- polar orthorhombic (Pca21) Hf0.25Zr0.75O2 with Si on 3.12% of the cation sites, stress-free, one quasi-random Zr24Hf7SiO64 cell: r²SCAN+rVV10 average Born effective charge of Si 4.40 e, average Born effective charge of Zr 5.34 e, average Born effective charge of Hf 5.27 e, average Born effective charge of O -2.65 e